First-principles data

| crystal | case | functional | remark | result |
|---|---|---|---|---|
| the reaction Al(iPr-amd)I2* → Al(iPr-amd)I* + I* on Al/Cu-terminated θ-CuAl2(101) | iPr-amd: N,N'-diisopropylacetamidinate | optB88-vdW//rev-vdW-DF2 | this method puts whole depositions too far uphill | reaction energy E_rxn, non-interacting separate adsorbates -0.40 eV |
| Ge(111):H (1 H per top Ge) | etch step (*Ge)SiHF2 → *GeF + SiHF(g) (SiHF leaving), 1.25 nm² cell | HSE06-D3(BJ)//r²SCAN+rVV10 with a ωB97M-V cluster correction | r2SCAN+rVV10 missed its lab check on desorption | reaction energy ΔE with the products at infinite separation 3.44 eV |